r²SCAN gives an O atom (bonded to 2 Ga and 2 Zn; 2.98 Å from the defect) at an O vacancy holding two H (charge 0; as two H on metals; the missing O was bonded to 2 In and 1 Ga; nearest metals In at 1.8 Å, Ga at 2.1 Å, In at 2.4 Å, Ga at 3.1 Å and Zn at 3.4 Å) in amorphous In-Ga-Zn oxide (In:Ga:Zn = 3:1:2) (remark: not checked against measurements; a learned potential made the glass; includes a lasting rearrangement of the glass; with the core hole its sign may differ) a ΔEB(O 1s, initial state) with respect to the pristine-film O average of 0.44 eV and an initial-state chemical shift of the O 1s XPS binding energy from the same atom's defect-free value of 0.02 eV.
transition-state theory with Eckart tunneling on PW6B95-D3(BJ)//ωB97X-D3(BJ) gives NbCl5 + SiH4 → Nb(SiH3)Cl4 + HCl (silylation, gas phase) (remark: not checked against measurements) a log10 of the high-pressure-limit rate constant (cm³ molecule⁻¹ s⁻¹) at 100 °C of -29.4, a log10 of the high-pressure-limit rate constant (cm³ molecule⁻¹ s⁻¹) at 200 °C of -25.8, a log10 of the high-pressure-limit rate constant (cm³ molecule⁻¹ s⁻¹) at 300 °C of -23.5 and a log10 of the high-pressure-limit rate constant (cm³ molecule⁻¹ s⁻¹) at 400 °C of -21.8.